Simulation summary

| formula | case | theory | remark | result |
|---|---|---|---|---|
| bare Ru(0001) | surface Ru atom (bonded to H and 9 Ru, and to C of the adsorbate; level with the adsorbate-free surface's top heavy atom; one of 3 alike) beside intact adsorbed (benzene)(1,3-cyclohexadiene)ruthenium, coverage 0.99 per nm² | r2SCAN ΔSCF on r2SCAN+rVV10 geometries | its lab check passed, but had no case like this; partly dissociated, with a bond stretched by over 18%; at best metastable, as a reacted form is lower | core-level Ru 3d5/2 binding energy (from the Fermi level, calibrated to one measured line) 279.72 eV; core-level Ru 3d5/2 binding-energy shift (relative to the substrate's own line) -0.27 eV; initial-state part of the Ru 3d5/2 shift (relative to the substrate's own line) -0.23 eV; final-state (screening) part of the Ru 3d5/2 shift (relative to the substrate's own line) -0.04 eV |
| clean (110)-oriented RuAl surface | surface Ru atom (bonded to 6 Al and 4 Ru, and to O of the adsorbate; 0.1 Å above the adsorbate-free surface's top heavy atom) beside intact adsorbed H2O, at a coverage of 1.00/nm² | PBEsol ΔSCF on r2SCAN+rVV10 geometries | its lab check passed, but had no case like this; its calibration, in a metal, may not carry over | core-level Ru 3d5/2 binding energy (from the Fermi level, calibrated to one measured line) 278.80 eV |